Computed values

At the r2SCAN+rVV10 level, lanthanum copper antimonide (La₄Cu₃Sb₈) in P4̄m2, No. 115 shows a reflectance (450 nm) of 44 %, a reflectance (550 nm) of 44 %, a reflectance (633 nm) of 43 % and a reflectance (650 nm) of 42 %.

At the DFT (r2SCAN) level, Mg4Pd3In8 in P-4m2 shows a reflectance (450 nm) of 81 %, a reflectance (550 nm) of 84 %, a reflectance (633 nm) of 86 % and a reflectance (650 nm) of 86 %.

According to DFT (r2SCAN), Ca2Mg3Ag4 in Cmce has a reflectance (450 nm) of 78 %, a reflectance (550 nm) of 82 %, a reflectance (633 nm) of 84 % and a reflectance (650 nm) of 84 %.

At the DFT (r2SCAN) level, intermetallic HfZn₈ in I4/mmm, No. 139 shows a reflectance (450 nm) of 65 %, a reflectance (550 nm) of 63 %, a reflectance (633 nm) of 64 % and a reflectance (650 nm) of 65 %.

According to DFT (r2SCAN), intermetallic Ca₂Cu₄Al₅ in Fmmm, No. 69 has a reflectance (450 nm) of 58 %, a reflectance (550 nm) of 57 %, a reflectance (633 nm) of 60 % and a reflectance (650 nm) of 61 %.

According to r2SCAN+rVV10, rubidium palladium selenide (RbPdSe) in C2/m, No. 12 has a reflectance (450 nm) of 14 %, a reflectance (550 nm) of 21 %, a reflectance (633 nm) of 36 % and a reflectance (650 nm) of 37 %.

According to DFT (r2SCAN), LaIr12B6 in R-3m has a reflectance (450 nm) of 56 %, a reflectance (550 nm) of 56 %, a reflectance (633 nm) of 58 % and a reflectance (650 nm) of 59 %.

At the DFT (r2SCAN) level, magnesium palladium antimonide (MgPd₃Sb) in P2/m, No. 10 shows a reflectance (450 nm) of 54 %, a reflectance (550 nm) of 57 %, a reflectance (633 nm) of 58 % and a reflectance (650 nm) of 59 %.

According to DFT (r2SCAN), Pd3TlH in Pm-3m has a reflectance (450 nm) of 61 %, a reflectance (550 nm) of 69 %, a reflectance (633 nm) of 73 % and a reflectance (650 nm) of 73 %.

At the DFT (r2SCAN) level, intermetallic Ba₂MgPt₂ in Immm, No. 71 shows a reflectance (450 nm) of 40 %, a reflectance (550 nm) of 41 %, a reflectance (633 nm) of 49 % and a reflectance (650 nm) of 51 %.

At the DFT (r2SCAN) level, intermetallic Ta₂WMo in Fm3̄m, No. 225 shows a reflectance (450 nm) of 50 %, a reflectance (550 nm) of 49 %, a reflectance (633 nm) of 53 % and a reflectance (650 nm) of 55 %.

According to DFT (r2SCAN), calcium cobalt phosphide (Ca₂Co₁₂P₇) in P6̄, No. 174 has a reflectance (450 nm) of 50 %, a reflectance (550 nm) of 52 %, a reflectance (633 nm) of 54 % and a reflectance (650 nm) of 54 %.

At the DFT (r2SCAN) level, intermetallic ScMg₅In₆ in Immm, No. 71 shows a reflectance (450 nm) of 72 %, a reflectance (550 nm) of 70 %, a reflectance (633 nm) of 72 % and a reflectance (650 nm) of 72 %.

According to DFT (r2SCAN), lanthanum ruthenium gallium germanide (La₃RuGa₃Ge₂) in P6̄2m, No. 189 has a reflectance (450 nm) of 55 %, a reflectance (550 nm) of 54 %, a reflectance (633 nm) of 50 % and a reflectance (650 nm) of 50 %.

According to DFT (r2SCAN), MoNi4Pt3 in I4/mmm has a reflectance (450 nm) of 69 %, a reflectance (550 nm) of 70 %, a reflectance (633 nm) of 70 % and a reflectance (650 nm) of 71 %.

At the DFT (r2SCAN) level, intermetallic Nb₂Ga in I4/mcm, No. 140 shows a reflectance (450 nm) of 54 %, a reflectance (550 nm) of 55 %, a reflectance (633 nm) of 57 % and a reflectance (650 nm) of 58 %.

According to DFT (r2SCAN), calcium nickel germanide (Ca₂Ni₂Ge) in C2/c, No. 15 has a reflectance (450 nm) of 46 %, a reflectance (550 nm) of 53 %, a reflectance (633 nm) of 55 % and a reflectance (650 nm) of 56 %.

According to DFT (r2SCAN), intermetallic LaPdAuIn in R3m, No. 160 has a reflectance (450 nm) of 35 %, a reflectance (550 nm) of 43 %, a reflectance (633 nm) of 56 % and a reflectance (650 nm) of 59 %.

According to DFT (r2SCAN), intermetallic Zr₂AuZn₂ in P4/mbm, No. 127 has a reflectance (450 nm) of 50 %, a reflectance (550 nm) of 53 %, a reflectance (633 nm) of 53 % and a reflectance (650 nm) of 53 %.

At the DFT (r2SCAN) level, Ca2Ru2Ga in Immm shows a reflectance (450 nm) of 50 %, a reflectance (550 nm) of 54 %, a reflectance (633 nm) of 52 % and a reflectance (650 nm) of 52 %.

According to DFT (r2SCAN), Ho2PdGe6 in Amm2 has a reflectance (450 nm) of 56 %, a reflectance (550 nm) of 60 %, a reflectance (633 nm) of 61 % and a reflectance (650 nm) of 61 %.

At the DFT (r2SCAN) level, AgGa7 in Fm-3m shows a reflectance (450 nm) of 91 %, a reflectance (550 nm) of 91 %, a reflectance (633 nm) of 90 % and a reflectance (650 nm) of 90 %.

According to r2SCAN+rVV10, Dy₄BIBr₄ in C2/m, No. 12 has a reflectance (450 nm) of 20 %, a reflectance (550 nm) of 25 %, a reflectance (633 nm) of 22 % and a reflectance (650 nm) of 22 %.

According to DFT (r2SCAN), intermetallic Ta₂NbMn in P4/mmm, No. 123 has a reflectance (450 nm) of 55 %, a reflectance (550 nm) of 55 %, a reflectance (633 nm) of 56 % and a reflectance (650 nm) of 57 %.

According to DFT (r2SCAN), Ag2Au4Ga in C2/m has a reflectance (450 nm) of 63 %, a reflectance (550 nm) of 76 %, a reflectance (633 nm) of 78 % and a reflectance (650 nm) of 79 %.

According to DFT (r2SCAN), ZnInSnS4 in Imma has a reflectance (450 nm) of 28 %, a reflectance (550 nm) of 24 %, a reflectance (633 nm) of 20 % and a reflectance (650 nm) of 20 %.

According to DFT (r2SCAN), La3CuAl3 in C2/m has a reflectance (450 nm) of 60 %, a reflectance (550 nm) of 61 %, a reflectance (633 nm) of 59 % and a reflectance (650 nm) of 59 %.

According to DFT (r2SCAN), intermetallic Mg₃RhIn₄ in I4/mmm, No. 139 has a reflectance (450 nm) of 65 %, a reflectance (550 nm) of 68 %, a reflectance (633 nm) of 68 % and a reflectance (650 nm) of 68 %.

According to DFT (r2SCAN), intermetallic CaRhPd₂Ga₄ in R3̄m, No. 166 has a reflectance (450 nm) of 40 %, a reflectance (550 nm) of 55 %, a reflectance (633 nm) of 56 % and a reflectance (650 nm) of 56 %.

At the DFT (r2SCAN) level, intermetallic Mg₂Ag₂Sn in P4/mbm, No. 127 shows a reflectance (450 nm) of 79 %, a reflectance (550 nm) of 81 %, a reflectance (633 nm) of 84 % and a reflectance (650 nm) of 84 %.

At the DFT (r2SCAN) level, FeIr3Al2 in P4/mmm shows a reflectance (450 nm) of 50 %, a reflectance (550 nm) of 47 %, a reflectance (633 nm) of 46 % and a reflectance (650 nm) of 47 %.

At the DFT (r2SCAN) level, Pd7SnBi2P2 in I4/mmm shows a reflectance (450 nm) of 63 %, a reflectance (550 nm) of 68 %, a reflectance (633 nm) of 69 % and a reflectance (650 nm) of 69 %.